Simulation summary

Experimentally, B4C (R-3m) has a refractive index of 3.19 (at 18500 nm).
Q: What does an independent-particle absorption spectrum (r2SCAN, shifted to HSE06's gap) give for tetraboron carbide (B$_4$C) (Cm, #8) (gap: HSE06, wavelength: 589, thickness: 500)?
A: The calculated blueshift of the optical absorption onset from the electronic band gap is 0.69 eV, the index of refraction at 589 nm is 2.66 and the birefringence (λ = 589 nm) is 0.056.

Task: estimate the an independent-particle absorption spectrum (r2SCAN+U, shifted to HSE06's gap) result for CaMnGeO4 (Pnma) (gap: HSE06, wavelength: 589, thickness: 500).
Answer: calculated blueshift of the optical absorption onset from the electronic band gap 0.82 eV, index of refraction at 589 nm 1.80 and birefringence (λ = 589 nm) 0.063

Q: What does an independent-particle absorption spectrum (r2SCAN+U, shifted to HSE06's gap) give for ordered Ca$_4$Hg$_{0.5}$Zn$_{0.5}$Fe$_3$Si$_8$O$_{24}$ (C2, #5) (gap: HSE06, wavelength: 589, thickness: 500)?
A: The calculated blueshift of the optical absorption onset from the electronic band gap is 1.52 eV, the index of refraction at 589 nm is 1.77 and the birefringence (λ = 589 nm) is 0.030.

Task: estimate the r2SCAN result for Mg$_4$Hg$_4$Si$_8$P$_{15}$N (P1, #1) (gap: own, wavelength: 589, thickness: 500).
Answer: calculated blueshift of the optical absorption onset from the electronic band gap 0.35 eV, calculated Kane energy at the minimum direct band gap 0.24 eV, index of refraction at 589 nm 3.41 and birefringence (λ = 589 nm) 0.125

Task: estimate the an independent-particle absorption spectrum (r2SCAN, shifted to HSE06's gap) result for Y2CS (R-3m) (gap: HSE06, wavelength: 589, thickness: 500).
Answer: calculated blueshift of the optical absorption onset from the electronic band gap 0.31 eV, index of refraction at 589 nm 3.17 and birefringence (λ = 589 nm) 0.292

Task: estimate the an independent-particle absorption spectrum (r2SCAN, shifted to HSE06's gap) result for chalcopyrite magnesium silicon arsenide (gap: HSE06, wavelength: 589, thickness: 500).
Answer: calculated blueshift of the optical absorption onset from the electronic band gap 0.77 eV, index of refraction at 589 nm 3.31 and birefringence (λ = 589 nm) 0.086

In experiments on Ca3Ti2O7 (Cmc21), the refractive index is 2.22 (at 589 nm, in the basal plane).
Task: estimate the an independent-particle absorption spectrum (r2SCAN, shifted to HSE06's gap) result for layered perovskite Ca$_3$Ti$_2$O$_7$ (gap: HSE06, wavelength: 589, thickness: 500).
Answer: calculated blueshift of the optical absorption onset from the electronic band gap 0.14 eV, index of refraction at 589 nm 2.17 and birefringence (λ = 589 nm) 0.036

Q: What does an independent-particle absorption spectrum (r2SCAN, shifted to HSE06's gap) give for CuGa$_3$P$_2$Se$_2$ (P-4m2, #115) (gap: HSE06, wavelength: 589, thickness: 500)?
A: The calculated blueshift of the optical absorption onset from the electronic band gap is 0.08 eV, the index of refraction at 589 nm is 3.27 and the birefringence (λ = 589 nm) is 0.144.

Task: estimate the an independent-particle absorption spectrum (r2SCAN, shifted to HSE06's gap) result for Mn$_3$Ge$_5$Br$_{16}$ (Cm, #8) (gap: HSE06, wavelength: 589, thickness: 500).
Answer: calculated blueshift of the optical absorption onset from the electronic band gap 0.20 eV, index of refraction at 589 nm 2.21 and birefringence (λ = 589 nm) 0.058

Q: What does an independent-particle absorption spectrum (r2SCAN, shifted to HSE06's gap) give for tetragonal zirconium oxide sulfide (gap: HSE06, wavelength: 589, thickness: 500)?
A: The calculated blueshift of the optical absorption onset from the electronic band gap is 0.81 eV, the index of refraction at 589 nm is 3.20 and the birefringence (λ = 589 nm) is 0.111.

Task: estimate the an independent-particle absorption spectrum (r2SCAN+U, shifted to HSE06's gap) result for double perovskite Ba2MnWO6 (Fm-3m) (gap: HSE06, wavelength: 589, thickness: 500).
Answer: calculated blueshift of the optical absorption onset from the electronic band gap 0.19 eV, index of refraction at 589 nm 2.19 and birefringence (λ = 589 nm) 0.000

Task: estimate the an independent-particle absorption spectrum (r2SCAN, shifted to HSE06's gap) result for ZrCuSiAs-type LaZnAsO (P4/nmm) (gap: HSE06, wavelength: 589, thickness: 500).
Answer: calculated blueshift of the optical absorption onset from the electronic band gap 1.20 eV, index of refraction at 589 nm 3.28 and birefringence (λ = 589 nm) 0.288

Q: What does r2SCAN+U give for inverse trirutile Cr$_2$WO$_6$ (gap: own, wavelength: 589, thickness: 500)?
A: The calculated blueshift of the optical absorption onset from the electronic band gap is 0.62 eV, the calculated Kane energy at the minimum direct band gap is 0.00 eV, the index of refraction at 589 nm is 2.86 and the birefringence (λ = 589 nm) is 0.136.

Task: estimate the an independent-particle absorption spectrum (r2SCAN, shifted to HSE06's gap) result for Ca$_3$PbSe$_4$ (Pmmm, #47) (gap: HSE06, wavelength: 589, thickness: 500).
Answer: calculated blueshift of the optical absorption onset from the electronic band gap 0.14 eV, index of refraction at 589 nm 2.93 and birefringence (λ = 589 nm) 0.570

Task: estimate the an independent-particle absorption spectrum (r2SCAN+rVV10, shifted to HSE06's gap) result for BiAlTe (Pnma, #62) (gap: HSE06, wavelength: 589, thickness: 500).
Answer: calculated blueshift of the optical absorption onset from the electronic band gap 0.13 eV, index of refraction at 589 nm 4.26 and birefringence (λ = 589 nm) 0.656

Task: estimate the an independent-particle absorption spectrum (r2SCAN+U, shifted to HSE06's gap) result for α-MnB$_2$O$_4$ (gap: HSE06, wavelength: 589, thickness: 500).
Answer: calculated blueshift of the optical absorption onset from the electronic band gap 0.24 eV, index of refraction at 589 nm 1.77 and birefringence (λ = 589 nm) 0.021